Computed values

r2SCAN+rVV10//rev-vdW-DF2 gives CN/Rh(100) (supercell area of 1.16 nm²) (remark: lies above a mixture of thinner and denser layers in rev-vdW-DF2) an average formation energy per adsorbate at a coverage of 7.7 nm⁻², relative to gas-phase CH₄, NH₃ and H₂ of 2.09 eV, an average formation energy per adsorbate at a coverage of 11.2 nm⁻², relative to gas-phase CH₄, NH₃ and H₂ of 2.86 eV and an average formation energy per adsorbate at a coverage of 12.0 nm⁻², relative to gas-phase CH₄, NH₃ and H₂ of 3.06 eV.

rev-vdW-DF2 predicts that CH₃CH(CH₂)CH₃/θ-CuAl₂(101) (Al/Cu-terminated) (supercell area of 1.41 nm²) (remark: not checked against measurements; the surface itself rearranges) has an average formation energy per adsorbate at a coverage of 5.0 nm⁻², relative to gas-phase CH₄ and H₂ of 2.28 eV and an average formation energy per adsorbate at a coverage of 5.7 nm⁻², relative to gas-phase CH₄ and H₂ of 2.64 eV.